formula, functional, remark, thermochemical threshold E_th(0 K) [eV]
gas-phase reaction of Cu(OAc) with a free electron to produce Cu and the OAc⁻ anion, ωB97M-V//ωB97X-D3(BJ), not checked against measurements, 0.34
reaction InH(OH2)(g) + e⁻ → InH⁻(g) + H2O(g), r2SCAN-D4//ωB97X-D3(BJ), not checked against measurements, -0.15
gas-phase dissociative electron attachment e⁻ + W(CO)4(SMe2) → W(CO)4⁻ + Me2S, r2SCAN-D4//ωB97X-D3(BJ), not checked against measurements, -0.39
the gas-phase dissociative ionization e⁻ + SiHF2Br → SiF2Br⁺ + H + 2 e⁻, r2SCAN-D4//ωB97X-D3(BJ), not checked against measurements, 12.37
the gas-phase ion-pair formation e⁻ + HfEtCl2 → HfCl2⁻ + C2H5⁺ + e⁻, PBE0-D3(BJ)//ωB97X-D3(BJ), not checked against measurements, 9.82
the gas-phase dissociative electron attachment e⁻ + NbS → Nb + S⁻, PBE0-D3(BJ)//ωB97X-D3(BJ), not checked against measurements, 3.20
the gas-phase dissociative electron attachment e⁻ + CdO → Cd + O⁻, r2SCAN-D4//ωB97X-D3(BJ), not checked against measurements; the neutral has a lower form, -0.40
electron-impact polar dissociation of GaBr gas to Br⁻ + Ga⁺, ωB97M-V//ωB97X-D3(BJ), not checked against measurements, 6.76